crystal & space group & system & method & theoretical smallest valence-to-conduction band gap at the same k-point [eV] \\
\hline
Ga2Sc2AlN5 & R3m & at 9 GPa & hybrid DFT (HSE06) & 2.545 \\
Au$_{2}$AgRbSe$_{2}$ & C2/m, no. 12 & - & r2SCAN+D3(BJ)-ATM & 2.105 \\